PET-OMat-S+D3(BJ) (machine-learned potential) gives GeSSe [No. 156] an atomic volume of 21.1 Å³/atom. r2SCAN predicts that the (10-10) surface of wurtzite AlP [P63mc] (10.0 Å film) has a surface energy of 0.92 J/m^2. HSE06 gives the Al2PAs (11-20) surface [No. 160] (6.0 Å thick film) a computed electronic band gap of 0.98 eV. PBE predicts that W replacing Nb (W_{Nb}) (site 1 of 2) in TaNbSi4 [No. 3] (1-in-6 replacement) has a density of states N(E) averaged over approximately EF ± 0.4 eV of 0.310 states/eV per atom. SevenNet-l3i5 (machine-learned potential) gives PdTeSe [P3m1] an atomic volume of 22.8 Å³/atom. r2SCAN gives spinel LiTi2O4 [No. 227] (remark: doubtful: it includes the strain energy of another functional's geometry) an E_form of -3.15 eV atom⁻¹. PBEsol predicts that F replacing O (F_{O}) (site 1 of 2) in magnesium orthosilicate [No. 164] (1-in-24 replacement) has a net μ_spin per cell of 1 μ_B and a max. atomic spin moment ms of 0.116 μ_B. PBE predicts that Al substituting for Ge (next to 5 Si, 2 Ta and 3 W) in TaWGe2Si2 [Amm2] (1 in 12) has a density of states N(E) averaged over approximately EF ± 0.4 eV of 0.275 states/eV per atom. PBE gives Mg8Si3Ge [No. 221] a VRH shear modulus G of 45.02 GPa, a Young's modulus E in the Hill approximation of 105.5 GPa, a max. Γ phonon freq. (computed cell) of 331.0 cm-1, a mixing enthalpy with respect to Fm-3m Mg2Ge and Fm-3m Mg2Si of 0.139 meV atom⁻¹, a Poisson's ratio (Voigt–Reuss–Hill average) of 0.172 and a longitudinal sound velocity vl (polycrystalline) of 7.101 km/s. HSE06@PBE gives the (010) surface of Ga4PAsSb2 [Cm] (6.2 Å film) a computed electronic band gap of 0.58 eV. PBEsol gives the (111) surface of fluorite-type CoSi2 [Fm-3m] (15.5 Å film) a density of states N(E) averaged over approximately EF ± 0.2 eV of 0.468 states/eV per atom. HSE06+D3(BJ) predicts that Na3PS2Se2 [No. 4] has a computed electronic band gap of 2.49 eV. PET-OMat-S+D3(BJ) (machine-learned potential) predicts that a neutral S vacancy (site 2 of 3) in Hf2S3Se [P3m1] (24-atom cell, from the pure elements) has a defect formation energy of 4.04 eV. PBE predicts that AuCuAl4 [No. 67] (remark: doubtful) has a density of states N(E) averaged over approximately EF ± 0.4 eV of 0.343 states/eV per atom. SevenNet-0 (machine-learned potential) gives Si replacing Al (Si_{Al}) (6-fold site) in Pt2Al3 [No. 164] (1-in-18 replacement) a ΔE_sub of 0.87 eV. PBEsol gives Zn replacing Ga (Zn_{Ga}) (site 2 of 2) in Ga3AlN2P2 [No. 35] (16.7% Zn doping) a cell parameter a of 7.049 Å, a b of 6.702 Å, a c of 5.107 Å, an average distance from the impurity site to the 4 nearest atoms of 2.197 Å and a ΔV_atom/V_atom of -0.944 %. HSE06@PBE predicts that the (110) surface of HfSiO4 [F-43m] (11.7 Å film) has an electron affinity of 4.25 eV. MS2 predicts that the LiSc2Ga2 (100) surface [No. 127] (6.9 Å thick film) has a work function of 3.48 eV. MACE-MPA-0 (machine-learned potential) gives the (100) surface of La4N2Se3 [Pnnm] (14.4 Å film) a surface energy of 0.95 J/m^2. r2SCAN gives a film with its surfaces parallel to the (100) planes of Y2Ni2Ge (film thickness ~8 Å, plane indexed on the ordered lattice) a work function of 3.47 eV. PBE+D3(BJ) predicts that a 2D sheet of WMo2S3Se3 [No. 8] (layer count 1) (remark: doubtful) has a valence band maximum below the vacuum level of 5.37 eV. optB88-vdW predicts that the (110) surface of B2 PtAl [Pm-3m] (6.6 Å film) has a work function of 4.89 eV. In experiments on Hf3N2 (R-3m), a = 3.206, c = 23.26 Å (ε, X-ray powder diffraction). r2SCAN predicts that η-Hf3N2 [R-3m] has a cell parameter a of 3.209 Å and a c of 23.31 Å. r2SCAN predicts that Bi replacing Ti (Bi_{Ti}) in HfZrTi2N4 [No. 2] (1-in-8 replacement) has a ΔE_sub of 8.40 eV.